Formula	Symmetry	Case	Method	Average DOS within approximately ±0.2 eV of the Fermi level [states/eV per atom]	ΔE vs. the undeformed cell [meV/atom]	Shear stress component [GPa]
rhombohedral Sb	R-3m, #166	+2.25% shear strain between [1-100] and [0001]	r2SCAN	0.053	1.444	0.633